Calculated properties

Crystal, Symmetry, Case, Method, Remark, Result
PbGe2Se3, "P-3m1, trigonal", +1.6% biaxial (0001) strain at constant perpendicular cell length, MACE-MPA-0 (machine-learned potential), -, E_strain 4.527 meV/atom; average of the two in-plane principal stresses (tension taken as positive) 1.755 GPa
Si2GeO6, C2, -1.6% biaxial strain in the (010) plane, MACE-MPA-0 (machine-learned potential), -, E_strain 2.561 meV/atom; average of the two in-plane principal stresses (tension taken as positive) -1.898 GPa
MoSSe, -, "freestanding sheet, in-plane strain: +3%, biaxial", r2SCAN, -, E_strain 25.12 meV/atom; average in-plane stress (tensile positive) 4.282 N/m
MoW2O9, "Cmmm, orthorhombic", +3% uniaxial deformation along [001], PBEsol, -, E_strain 21.59 meV/atom; uniaxial stress (tension positive) 14.69 GPa
LiSbO3, R-3, -3% biaxial strain in the (11-20) plane, PET-OMAD-S+D3(BJ) (machine-learned potential), -, E_strain 10.39 meV/atom; average of the two in-plane principal stresses (tension taken as positive) -5.354 GPa
RuCuAl4, "Cmmm, orthorhombic", (100)-plane biaxial strain: -1%, PET-MAD-S 1.6 (machine-learned potential), -, E_strain 2.321 meV/atom; average of the two in-plane principal stresses (tension taken as positive) -2.664 GPa
Li2SnN2, "P-3m1, trigonal", +0.5% uniaxial deformation along [0001], PET-OMat-S (machine-learned potential), -, E_strain 0.114 meV/atom; uniaxial stress (tension positive) 0.741 GPa
SnSSe, "C2/m, monoclinic", +1% uniaxial deformation along [010], PBEsol+D3(BJ), doubtful: it includes the strain energy of another functional's geometry, E_strain 2.555 meV/atom